Calculated properties

We ran ωB97M-V//ωB97X-D3(BJ) on gaseous CrO2Me2 (name: dimethyldioxochromium) (remark: not checked against measurements; unsure, as CCSD(T) disagrees; the double hybrid and the other functionals disagree) and found that its adiabatic ionization energy (the cation is rearranged) is 8.04 eV and its anion vertical detachment energy is 3.16 eV. We ran r²SCAN on Zr on Hf's site next to interstitial N in monoclinic HfO2 (P21/c) (charge +1, C1 symmetry, atom: the defect's N, with 2 O, 1 Zr and 1 Hf as neighbours) and found that its single-atom (Einstein) wavenumber (stiffest axis, with all other atoms held) is 711 cm-1, its single-atom (Einstein) wavenumber (middle axis, with all other atoms held) is 582 cm-1 and its single-atom (Einstein) wavenumber (softest axis, with all other atoms held) is 511 cm-1. When Ir growth on Ir(111) by thermal ALD, half-cycle A: IrCl(CO)₃, half-cycle B: (CH₃)₂NNH₂ (doses: 10 Pa for 2 s then 100 Pa for 10 s, with 5 s purges) is calculated with a mean-field microkinetic model on rev-vdW-DF2 (worse than guessing on published processes) (remark: this model missed its lab check; the model has no sink for the precursor's carbon, so any that stays limits growth; self-limited growth, with solid C favoured), the net Ir growth per cycle (200 °C) is 4.5 atoms/nm². When a Ga atom (with a share of the trapped electrons; neighbours O at 1.86, 1.88 and 1.97 Å; nearest metal In at 2.59 Å; 2.98 Å from the defect) at an O vacancy holding one H (charge -1; as H on metal; the missing O was bonded to 2 In and 1 Ga; nearest metals In at 2.0 Å, In at 2.3 Å, Ga at 2.4 Å, Ga at 3.0 Å and Zn at 3.5 Å) in amorphous In-Ga-Zn oxide (In:Ga:Zn = 3:1:2) is calculated with HSE06 ΔSCF on r²SCAN geometries (remark: not checked against measurements; a learned potential made the glass; metals trap two of the electrons, and in HSE06 such forms are almost never as stable as charge +1; without the cell's charged background, about 0.2 eV higher per unit of positive charge), the core-level Ga 2p binding-energy shift (relative to its element's mean in the defect-free film) is -0.38 eV. We ran r²SCAN on r²SCAN+rVV10 geometries on a freestanding ZnO thin film with (10-10) orientation and 6 cation layers derived from the wurtzite structure (P63mc) (2×1 cell, with 1 × (O replaced by 2 Cl) on each face per 34 Å² cell) (remark: not checked against measurements) and found that its surface energy (mean of both faces, relative to the crystal and free HCl and H2O at 0 K) is 0.05 J/m², its energy relative to the bulk wurtzite (P63mc) phase and free HCl and H2O at 0 K is 9.3 meV per cation, its energy change from the bare film (per O replaced by 2 Cl, taking up HCl and giving off H2O, negative if favorable) is -2.231 eV and its magnitude of the difference between its faces' vacuum levels is 0.01 eV. We ran ωB97M-V//PBE0-D3(BJ) on the gas-phase reaction Ir(EtCp)(chd) → Ir(CH3)(chd) + cyclo[C(CH2)CHCHCHCH] (chd: 1,3-cyclohexadiene) (remark: not checked against measurements) and found that its reaction enthalpy at 298 K is 353.0 kJ/mol. We ran PBE0-D3(BJ)//ωB97X-D3(BJ) on the gas-phase reaction MoH2Cp2 + SiH3OSiOSiH3 → MoH(SiH(OSiH3)2)Cp2 (second reactant: a molecular model of a twofold Si, which is a silylene; surface modeled: silica) (remark: not checked against measurements) and found that its activation enthalpy at 298 K (from separated reactants, singlet path) is -14.1 kJ/mol. We ran ωB97M-V//ωB97X-D3(BJ) on the gas-phase reaction Hf(N(CH3)2)3Cp + SiH3NHSiH3 → Hf(N(SiH3)2)(N(CH3)2)3 + CpH (second reactant: a molecular model of an imide bridge; surface modeled: silicon nitride) (remark: not checked against measurements) and found that its reaction enthalpy at 298 K is 51.9 kJ/mol, its Gibbs energy of reaction at 100 °C and 1 bar is 50.9 kJ/mol, its Gibbs energy of reaction at 200 °C and 1 bar is 50.9 kJ/mol, its Gibbs energy of reaction at 300 °C and 1 bar is 51.0 kJ/mol and its Gibbs energy of reaction at 400 °C and 1 bar is 51.1 kJ/mol. When the band of the Si-H stretch of SiH3 bonded to Si (the lower in wavenumber of 2 such; one mode per cell) at the reacting site after the step Si2H6(g) → Si2H5* + H* (at the two atoms of one dimer (bare Si and bare C)) on adsorbate-free Si(001)-(2x1) (in-plane cell area of 2.4 nm²) is calculated with rev-vdW-DF2 (remark: the product may have lower forms), the harmonic wavenumber is 2005 cm-1. We ran HSE06 + Boltzmann transport with a constant relaxation time on orthorhombic LaOs₂B₂ (Fddd) (structure optimized with r2SCAN, axes chosen so that c > b > a) (remark: the same calculation in r2SCAN missed its lab check on Hall coefficients for a constant mean free path; the mean Hall coefficient's sign depends on the scattering that is assumed; so anisotropic that a polycrystal's value can lie far from the mean) and found that its ordinary weak-field Hall coefficient at 295 K (negative if electron-like) (field along a) is -2.66 ×10⁻¹⁰ m³/C, its ordinary weak-field Hall coefficient at 295 K (negative if electron-like) (field along b) is -2.43 ×10⁻¹⁰ m³/C, its ordinary weak-field Hall coefficient at 295 K (negative if electron-like) (field along c) is -3.71 ×10⁻¹⁰ m³/C and its ordinary weak-field Hall coefficient at 295 K (negative if electron-like) (averaged over directions) is -2.93 ×10⁻¹⁰ m³/C. When atomic Cl on the Si-terminated tetragonal MoSi2(112) surface (chlorine in the energetically favored site, area density 1.2 nm⁻²) is calculated with rev-vdW-DF2, the vibrational frequency of Cl in the fixed host (lowest of three modes) is 48 cm⁻¹, the vibrational frequency of Cl in the fixed host (middle of three modes) is 74 cm⁻¹ and the vibrational frequency of Cl in the fixed host (highest of three modes) is 312 cm⁻¹. When the removal of one surface atom as AlCl3(g) on bare NiAl(110) following chlorine adsorption, 4.3 × 10¹⁴ cm⁻² Cl added (surface area of 0.92 nm² per cell) is calculated with r²SCAN+rVV10 (remark: not checked against measurements; an upper bound), the removal energy (at the easiest site found, with any ligands taken from the surface) is 2.56 eV.